Calculations on rhombohedral ScIn7O12 [R3] with r²SCAN yield a bulk modulus B of 178 GPa.
Calculations on cubic Ba2PtZrO6 [Fm-3m] with r2SCAN+rVV10 yield a mass density of 7.95 g/cm^3, a formation energy ΔE_cp relative to the most competing phases of -10 meV per atom and a cohesive energy per atom of 6.10 eV/atom.
Calculations on tetragonal KAu3Ga4 [P4/mmm] with a learned potential, on a structure that the potential relaxed and DFT didn't yield a volume of the MLFF-optimized structure without DFT optimization of 20.60 Å^3/atom, a ΔE_f with both energy and relaxation from an ML potential instead of DFT of -0.221 eV/atom and a MLP-predicted formation energy with respect to competing phases for a structure relaxed by the MLP only, without DFT of 43 meV per atom.
Calculations on the (10-12) surface of Zr3SnC2 [P63/mmc] with r²SCAN yield a work function of 3.41 eV.
With r²SCAN, we obtain for Ca5Al6O14 [Cmc21] a bulk modulus B of 112 GPa.
With the study of doping limits (r2SCAN+rVV10, against HSE06's band edges), we obtain for trigonal Na2PdC2 [P-3m1] an E_F − E_V at the p-type doping limit of 1.45 eV and an n-type Fermi-level pinning position below the conduction band edge of -1.80 eV.
Calculations on orthorhombic Fe7Co11 [Cmmm] with r²SCAN yield a formation energy of -0.12 eV/atom.
With r2SCAN+U, we obtain for cubic V2SiO4 [Fd-3m] a bulk modulus B of 204 GPa.
Calculations on trigonal La4Ni3Ir [P-3m1] with r²SCAN yield a mass density of 7.20 g/cm^3, a formation energy ΔE_cp relative to the most competing phases of 22 meV per atom, a cohesive energy per atom of 5.00 eV/atom and a DOS(E_F) of 0.85 per eV per atom.
Calculations on cubic HfRuTe [F-43m] with r²SCAN yield a mass density of 11.02 g/cm^3, a formation energy ΔE_cp relative to the most competing phases of 65 meV per atom and a cohesive energy per atom of 5.70 eV/atom.
With r2SCAN, from the Fermi surface, we obtain for tetragonal Ti3W2NiCu3 [I4mm] an average Drude plasma frequency of 3.64 eV.
Calculations on trigonal KBiSi2O4 [P-3m1] with r²SCAN yield a magnetic moment per atom of 0.00 μ_B/atom.
Calculations on a dilute O solute in Ta2MoC3 [C2/m] with r²SCAN yield a ΔH_sol(O on C site) of -3.39 eV, a C-site substitutional solution enthalpy of O at solute saturation of 0.47 eV and a ΔV per O-for-C substitution of 2.3 Å³.
With r²SCAN, we obtain for BiZr3N2 [P63/mmc] a magnetic moment per atom of 0.00 μ_B/atom.
Calculations on the (010) surface of Ti2VBC2 [Cmcm] with r²SCAN yield a work function of 4.54 eV.
With r2SCAN+rVV10, we obtain for the tetragonal Ga4SnSb2Te (112) surface [I-42m] (remark: may be polar) a surface energy γ of 0.73 J m⁻².